crystal; space group; system; method; remark; formation energy [eV]
VMo2NbS8; Cm, No. 8; neutral S antisite on the Mo site (site 2 of 2), pure-element reservoirs, 24-atom supercell; BEEF-vdW; doubtful: it includes the strain energy of another functional's geometry; 4.88